amorphous mixed oxide of indium, gallium and zinc in the atomic proportions 2:3:1, Ga atom (neighbours O at 1.84, 1.87 and 1.94 Å; H at 1.61 Å; nearest metal Ga at 2.96 Å; 1.61 Å from the defect) at an O vacancy holding one H (charge +1; as H on metal; the missing O was bonded to 1 In and 2 Ga; nearest metals Ga at 1.7 Å, In at 2.0 Å, Ga at 2.8 Å, Ga at 2.9 Å and Ga at 3.3 Å) by LAK ΔSCF on r2SCAN geometries (remark: not checked against measurements; a learned potential made the glass; without the cell's charged background, about 0.2 eV higher per unit of positive charge) → gallium 2p core-level binding energy minus its mean value in the film without defects 0.21 eV
InGaZnO4 quenched into the amorphous state at 270 K ps⁻¹, Ga atom (neighbours O at 1.83, 1.85 and 1.86 Å; H at 1.64 Å; nearest metal Zn at 2.83 Å; 1.64 Å from the defect) at an O vacancy holding two H (charge 0; as two H on metals; the missing O was bonded to 2 In, 1 Ga and 1 Zn; nearest metals Ga at 1.8 Å, In at 2.2 Å, In at 2.3 Å, Zn at 2.3 Å and In at 3.6 Å) by HSE06 ΔSCF on r2SCAN geometries (remark: not checked against measurements; a learned potential made the glass) → gallium 2p core-level binding energy minus its mean value in the film without defects 0.06 eV
a-InGaO (In:Ga = 3:1), Ga atom (neighbours O at 1.85, 1.85 and 1.89 Å; H at 1.65 Å; nearest metal In at 3.33 Å; 1.65 Å from the defect) at an O vacancy holding one H (charge -1; as H on metal; the missing O was bonded to 2 In and 1 Ga; nearest metals In at 2.0 Å, In at 2.0 Å, In at 3.4 Å, In at 3.4 Å and In at 3.5 Å) by HSE06 ΔSCF on r2SCAN geometries (remark: not checked against measurements; a learned potential made the glass; metals trap two of the electrons, and in HSE06 such forms are almost never as stable as charge +1; without the cell's charged background, about 0.2 eV higher per unit of positive charge) → gallium 2p core-level binding energy minus its mean value in the film without defects -0.01 eV
a-InGaO (In:Ga = 1:5), Ga atom (with a share of the trapped electrons; neighbours O at 1.88, 1.92 and 2.02 Å; nearest metal Ga at 2.48 Å; 2.39 Å from the defect) at interstitial H (charge -1; as a hydroxyl; nearest metals Ga at 2.4 Å, Ga at 2.4 Å, In at 2.5 Å, In at 2.6 Å and Ga at 3.0 Å) by HSE06 ΔSCF on r2SCAN geometries (remark: not checked against measurements; a learned potential made the glass; metals trap two of the electrons, and in HSE06 such forms are almost never as stable as charge +1; without the cell's charged background, about 0.2 eV higher per unit of positive charge) → gallium 2p core-level binding energy minus its mean value in the film without defects -0.57 eV
GaN, complex formed by B replacing Ga and the N self-interstitial, charge -1, atom: Ga with 5 N at 1.99 to 2.20 Å, 2.0 Å from the defect by HSE06 ΔSCF on r2SCAN geometries (remark: such values missed their lab check, which had only other elements) → Ga 2p core-electron binding energy shift (ΔCEBE) relative to the pristine lattice -0.76 eV
amorphous mixed oxide of indium, gallium and zinc in the atomic proportions 1:3:6, Ga atom (neighbours O at 1.84, 1.87 and 1.91 Å; H at 1.57 Å; nearest metal Ga at 2.98 Å; 1.57 Å from the defect) at interstitial H (charge -1; as H on metal; nearest metals Ga at 1.6 Å, In at 2.4 Å, Zn at 2.9 Å, Ga at 2.9 Å and Ga at 3.0 Å) by r2SCAN ΔSCF (remark: not checked against measurements; a learned potential made the glass; usually not the lowest form at this charge; without the cell's charged background, about 0.2 eV higher per unit of positive charge) → gallium 2p core-level binding energy minus its mean value in the film without defects 0.19 eV
a-Ga2O3, Ga atom (with a share of the trapped electrons; neighbours O at 1.83, 1.89 and 1.97 Å; nearest metal Ga at 2.45 Å; 1.73 Å from the defect) at an O vacancy (charge 0; the missing O was bonded to 3 Ga; nearest metals Ga at 1.3 Å, Ga at 1.7 Å, Ga at 3.0 Å, Ga at 3.2 Å and Ga at 3.3 Å) by LAK ΔSCF on r2SCAN geometries (remark: not checked against measurements; a learned potential made the glass; includes a lasting rearrangement of the glass) → gallium 2p core-level binding energy minus its mean value in the film without defects -0.26 eV
pseudomorphic Al0.25Ga0.75N/GaN(0001), Ga atom (bonded to 1 H at 1.83 Å and 4 N at 1.99 to 2.04 Å; bonded to the added H; 6.1 Å into the Al0.25Ga0.75N from the interface at the N face (000-1) of GaN) at interstitial H (charge -1; 5.4 Å into the Al0.25Ga0.75N from the interface at the N face (000-1) of GaN) in a stack by PBEsol ΔSCF on HSE06 geometries (remark: atoms' shifts narrowly missed their lab check; one small model of the interface; the alloy is an ordered stand-in; includes this model's interface dipole) → Ga 2p CLS vs. the mean BE in the defect-free GaN interior -0.58 eV, initial-state part of ΔEB(Ga 2p) w.r.t. the mean EB of interior sites in GaN with the defect absent -0.58 eV, contribution of final-state effects to the gallium 2p XPS peak shift from the mean position inside the GaN without the defect 0.00 eV
amorphous mixed oxide of indium, gallium and zinc in the atomic proportions 4:2:3, Ga atom (neighbours O at 1.82, 1.85 and 1.92 Å; H at 1.60 Å; nearest metal Zn at 2.84 Å; 1.6 Å from the defect) at an O vacancy holding one H (charge -1; as H on metal; the missing O was bonded to 1 In, 1 Ga and 2 Zn; nearest metals Ga at 1.7 Å, Zn at 2.1 Å, In at 2.5 Å, Zn at 2.9 Å and Zn at 3.5 Å) by LAK ΔSCF on r2SCAN geometries (remark: not checked against measurements; a learned potential made the glass; it may ionize in a larger cell; metals trap two of the electrons, and in HSE06 such forms are almost never as stable as charge +1; without the cell's charged background, about 0.2 eV higher per unit of positive charge) → gallium 2p core-level binding energy minus its mean value in the film without defects 0.25 eV
zinc-blende GaAs (F-43m), B on Ga's site next to interstitial H, charge +1, atom: Ga with 1 H at 1.92 Å and 3 As at 2.39 to 2.40 Å, 1.9 Å from the defect by HSE06 ΔSCF on r2SCAN geometries (remark: such values missed their lab check, which had only other elements; one k-point can split like atoms by about 0.3 eV) → Ga 2p core-electron binding energy shift (ΔCEBE) relative to the pristine lattice 0.79 eV
amorphous In-Ga-Zn oxide (In:Ga:Zn = 2:1:1), Ga atom (neighbours O at 1.84, 1.86 and 1.94 Å; H at 1.58 Å; nearest metal Zn at 2.85 Å; 1.58 Å from the defect) at an O vacancy holding two H (charge 0; as two H on metals; the missing O was bonded to 1 In, 1 Ga and 1 Zn; nearest metals Zn at 1.5 Å, Ga at 2.0 Å, In at 2.2 Å, Ga at 2.8 Å and Zn at 3.7 Å) by r2SCAN ΔSCF (remark: not checked against measurements; a learned potential made the glass) → gallium 2p core-level binding energy minus its mean value in the film without defects -0.07 eV
a-InGaO (In:Ga = 1:1), Ga atom (neighbours O at 1.79, 1.84 and 1.85 Å; H at 1.60 Å; nearest metal Ga at 2.98 Å; 1.6 Å from the defect) at an O vacancy holding one H (charge +1; as H on metal; the missing O was bonded to 2 In and 1 Ga; nearest metals Ga at 1.7 Å, In at 2.1 Å, In at 2.8 Å, Ga at 3.1 Å and Ga at 3.2 Å) by r2SCAN ΔSCF (remark: not checked against measurements; a learned potential made the glass; without the cell's charged background, about 0.2 eV higher per unit of positive charge) → gallium 2p core-level binding energy minus its mean value in the film without defects 0.30 eV
Si, complex formed by a Ga substitutional and a Sb substitutional, charge 0, atom: Ga with 3 Si at 2.36 Å and 1 Sb at 2.60 Å, part of the defect by r2SCAN ΔSCF (remark: such values missed their lab check, which had only other elements; one k-point can split like atoms by about 0.3 eV) → Ga 2p core-level binding energy shift relative to substitutional Ga on the Si site in charge state -1 0.63 eV, Ga 2p initial-state CLS vs. Ga_Si (q = -1) 0.60 eV, core-hole screening contribution to the Ga 2p binding-energy shift with respect to substitutional Ga_Si with charge -1 0.03 eV
amorphous mixed oxide of indium, gallium and zinc in the atomic proportions 4:1:1, metal with a share of the trapped electrons at an O vacancy (charge 0) by HSE06 ΔSCF on r2SCAN geometries (remark: not checked against measurements; a learned potential made the glass; some sites aren't minima in HSE06) → mean Ga 2p core-level binding-energy shift over 5 Ga sites (relative to the Ga mean in the defect-free film) -0.25 eV, minimum Ga 2p core-level binding-energy shift over 5 Ga sites (relative to the Ga mean in the defect-free film) -0.36 eV, highest Ga 2p core-level shift among 5 Ga sites, relative to the mean Ga 2p binding energy of the defect-free film -0.10 eV, 1-standard-deviation spread of the Ga 2p XPS chemical shift over the 5 sites at which that atom is gallium 0.11 eV
amorphous Ga-Zn oxide (Ga:Zn = 1:1), Ga atom (neighbours O at 1.84, 1.86 and 1.87 Å; H at 1.57 Å; nearest metal Ga at 2.97 Å; 1.57 Å from the defect) at an O vacancy holding one H (charge -1; as H on metal; the missing O was bonded to 3 Ga; nearest metals Ga at 1.8 Å, Ga at 1.9 Å, Ga at 2.3 Å, Zn at 3.1 Å and Zn at 3.2 Å) by LAK ΔSCF on r2SCAN geometries (remark: not checked against measurements; a learned potential made the glass; metals trap two of the electrons, and in HSE06 such forms are almost never as stable as charge +1; without the cell's charged background, about 0.2 eV higher per unit of positive charge) → gallium 2p core-level binding energy minus its mean value in the film without defects -0.10 eV
amorphous mixed oxide of indium, gallium and zinc in the atomic proportions 1:2:1, Ga atom (with a share of the trapped electrons; neighbours O at 1.90, 1.90 and 1.91 Å; nearest metal In at 2.68 Å; 1.75 Å from the defect) at an O vacancy holding one H (charge -1; as H on metal; the missing O was bonded to 1 In and 2 Ga; nearest metals In at 1.6 Å, Ga at 1.7 Å, Ga at 2.0 Å, Zn at 3.4 Å and In at 3.8 Å) by LAK ΔSCF on r2SCAN geometries (remark: not checked against measurements; a learned potential made the glass; metals trap two of the electrons, and in HSE06 such forms are almost never as stable as charge +1; without the cell's charged background, about 0.2 eV higher per unit of positive charge) → gallium 2p core-level binding energy minus its mean value in the film without defects -0.54 eV
amorphous mixed oxide of indium, gallium and zinc in the atomic proportions 3:1:1, metal with a share of the trapped electrons at an O vacancy holding one H (charge -1; with two electrons trapped on metals) by LAK ΔSCF on r2SCAN geometries (remark: not checked against measurements; a learned potential made the glass; without the cell's charged background, about 0.2 eV higher per unit of positive charge; most sites may ionize in a larger cell; some sites include a lasting rearrangement of the glass; most sites are probably less stable than at charge +1) → mean Ga 2p core-level binding-energy shift over 5 Ga sites (relative to the Ga mean in the defect-free film) -0.46 eV, minimum Ga 2p core-level binding-energy shift over 5 Ga sites (relative to the Ga mean in the defect-free film) -0.92 eV, highest Ga 2p core-level shift among 5 Ga sites, relative to the mean Ga 2p binding energy of the defect-free film -0.02 eV, mean In 3d core-level binding-energy shift over 10 In sites (relative to the In mean in the defect-free film) -0.49 eV, minimum In 3d core-level binding-energy shift over 10 In sites (relative to the In mean in the defect-free film) -0.98 eV, highest In 3d core-level shift among 10 In sites, relative to the mean In 3d binding energy of the defect-free film -0.12 eV
non-crystalline SiO2 on the (001) plane of beta-phase Ga2O3, Ga atom (bonded to 5 O at 1.87 to 2.04 Å; 1.2 Å into the β-Ga2O3 from the interface) in a stack by r2SCAN ΔSCF on HSE06 geometries (remark: atoms' shifts narrowly missed their lab check; one small model of the interface) → Ga 2p core-level shift relative to the mean binding energy inside the β-Ga2O3 0.49 eV
amorphous mixed oxide of indium, gallium and zinc in the atomic proportions 5:1:6, Ga atom (neighbours O at 1.83, 1.86 and 1.89 Å; H at 1.61 Å; nearest metal In at 3.02 Å; 1.61 Å from the defect) at an O vacancy holding two H (charge 0; as two H on metals; the missing O was bonded to 1 In, 1 Ga and 1 Zn; nearest metals Zn at 1.9 Å, Ga at 1.9 Å, In at 2.3 Å, Zn at 3.4 Å and Zn at 3.5 Å) by r2SCAN ΔSCF (remark: not checked against measurements; a learned potential made the glass) → gallium 2p core-level binding energy minus its mean value in the film without defects 0.08 eV
amorphous In-Ga-Zn oxide (In:Ga:Zn = 2:1:2), Ga atom (neighbours O at 1.84, 1.88, 1.95, 1.97 and 2.09 Å; nearest metal Zn at 2.96 Å), defect-free, quenched sample 4 by r2SCAN ΔSCF (remark: not checked against measurements; a learned potential made the glass) → gallium 2p core-level binding energy minus its mean value in the film without defects -0.11 eV
a-GaZnO (Ga:Zn = 1:5), Ga atom (with a share of the trapped electrons; neighbours O at 1.84, 1.89 and 1.95 Å; nearest metal Zn at 2.34 Å; 2.46 Å from the defect) at an O vacancy holding one H (charge -1; as H on metal; the missing O was bonded to 2 Ga and 1 Zn; nearest metals Ga at 1.7 Å, Zn at 1.8 Å, Ga at 2.5 Å, Zn at 3.1 Å and Zn at 3.3 Å) by r2SCAN ΔSCF (remark: not checked against measurements; a learned potential made the glass; metals trap two of the electrons, and in HSE06 such forms are almost never as stable as charge +1; without the cell's charged background, about 0.2 eV higher per unit of positive charge) → gallium 2p core-level binding energy minus its mean value in the film without defects -0.43 eV
amorphous In-Ga-Zn oxide (In:Ga:Zn = 5:1:3), Ga atom (with a share of the trapped electrons; neighbours O at 1.93, 1.95, 2.05 and 2.12 Å; nearest metal Zn at 2.66 Å; 1.61 Å from the defect) at an O vacancy (charge 0; the missing O was bonded to 1 Ga and 2 Zn; nearest metals Ga at 1.6 Å, Zn at 1.7 Å, Zn at 1.7 Å, Zn at 3.0 Å and Zn at 3.2 Å) by LAK ΔSCF on r2SCAN geometries (remark: not checked against measurements; a learned potential made the glass) → gallium 2p core-level binding energy minus its mean value in the film without defects 0.01 eV
amorphous mixed oxide of indium, gallium and zinc in the atomic proportions 2:1:3, Ga atom (neighbours O at 1.86, 1.89, 1.89 and 1.93 Å; H at 1.82 Å; nearest metal Zn at 2.87 Å; 1.82 Å from the defect) at an O vacancy holding two H (charge +2; as one H on metal and a hydroxyl; the missing O was bonded to 1 In and 3 Zn; nearest metals Zn at 1.7 Å, Zn at 2.2 Å, Zn at 2.2 Å, In at 2.5 Å and Zn at 3.0 Å) by HSE06 ΔSCF on r2SCAN geometries (remark: not checked against measurements; a learned potential made the glass; without the cell's charged background, about 0.2 eV higher per unit of positive charge) → gallium 2p core-level binding energy minus its mean value in the film without defects -0.05 eV
Al2O3 on GaN(0001), Ga atom (bonded to 3 N at 1.87 Å; 2.2 Å from the defect's centre; 1.3 Å into the GaN from the interface at the Ga face (0001) of GaN) at an O vacancy (charge +2; 0.8 Å into the amorphous Al2O3 from the interface at the Ga face (0001) of GaN) in a stack by r2SCAN ΔSCF on HSE06 geometries (remark: atoms' shifts narrowly missed their lab check; one small model of the interface; the glass has partly ordered; includes a wider rearrangement of the stack) → change in the same atom's Ga 2p binding energy on introducing the defect 1.51 eV
(0001) Al0.25Ga0.75N capped with Al2O3, Ga atom (bonded to 3 N at 1.98 to 2.11 Å and 1 Ga at 2.68 Å; 1.8 Å from the defect's centre; 5.9 Å into the Al0.25Ga0.75N from the interface at the Ga face (0001) of Al0.25Ga0.75N) at an N vacancy (charge -1; 6.1 Å into the Al0.25Ga0.75N from the interface at the N face (000-1) of Al0.25Ga0.75N) in a stack by r2SCAN ΔSCF on HSE06 geometries (remark: atoms' shifts narrowly missed their lab check; one small model of the interface; the glass has partly ordered) → change in the same atom's Ga 2p binding energy on introducing the defect -0.91 eV
amorphous mixed oxide of indium, gallium and zinc in the atomic proportions 1:1:2, Ga atom (with a share of the trapped electrons; neighbours O at 1.90, 1.93 and 2.14 Å; nearest metal Ga at 2.55 Å; 1.46 Å from the defect) at an O vacancy (charge 0; the missing O was bonded to 2 Ga and 1 Zn; nearest metals Ga at 1.5 Å, Ga at 1.8 Å, Ga at 3.2 Å, Zn at 3.3 Å and Zn at 3.4 Å) by LAK ΔSCF on r2SCAN geometries (remark: not checked against measurements; a learned potential made the glass; includes a lasting rearrangement of the glass) → gallium 2p core-level binding energy minus its mean value in the film without defects -0.05 eV
a-InGaO (In:Ga = 2:1), Ga atom (neighbours O at 1.82, 1.83, 1.86 and 1.90 Å; nearest metal Ga at 3.12 Å), melt-quench model no. 1, without defects by r2SCAN ΔSCF (remark: not checked against measurements; a learned potential made the glass) → gallium 2p core-level binding energy minus its mean value in the film without defects 0.24 eV
a-GaZnO (Ga:Zn = 5:1), Ga atom (neighbours O at 1.85, 1.86, 1.91 and 1.92 Å; nearest metal Ga at 3.18 Å; 2.85 Å from the defect) at an O vacancy (charge +2; the missing O was bonded to 2 Ga and 1 Zn; nearest metals Ga at 2.0 Å, Zn at 2.4 Å, Ga at 2.9 Å, Ga at 3.0 Å and Ga at 3.1 Å) by HSE06 ΔSCF on r2SCAN geometries (remark: not checked against measurements; a learned potential made the glass; includes a lasting rearrangement of the glass; without the cell's charged background, about 0.2 eV higher per unit of positive charge) → gallium 2p core-level binding energy minus its mean value in the film without defects 0.84 eV
amorphous In-Ga-Zn oxide (In:Ga:Zn = 1:3:2), Ga atom (with a share of the trapped electrons; neighbours O at 1.87, 1.89 and 1.95 Å; nearest metal Zn at 2.57 Å; 1.38 Å from the defect) at an O vacancy (charge 0; the missing O was bonded to 1 In, 1 Ga and 2 Zn; nearest metals Ga at 1.4 Å, Zn at 1.4 Å, In at 2.5 Å, Zn at 2.7 Å and Zn at 3.4 Å) by r2SCAN ΔSCF (remark: not checked against measurements; a learned potential made the glass) → gallium 2p core-level binding energy minus its mean value in the film without defects -0.63 eV
a-GaZnO (Ga:Zn = 2:1), Ga atom (with a share of the trapped electrons; neighbours O at 1.89 and 1.90 Å; H at 1.58 Å; nearest metal Ga at 2.40 Å; 1.3 Å from the defect) at an O vacancy holding one H (charge -1; as H on metal; the missing O was bonded to 2 Ga and 1 Zn; nearest metals Ga at 1.3 Å, Ga at 2.0 Å, Zn at 2.1 Å, Ga at 3.1 Å and Ga at 3.3 Å) by LAK ΔSCF on r2SCAN geometries (remark: not checked against measurements; a learned potential made the glass; metals trap two of the electrons, and in HSE06 such forms are almost never as stable as charge +1; without the cell's charged background, about 0.2 eV higher per unit of positive charge) → gallium 2p core-level binding energy minus its mean value in the film without defects -0.35 eV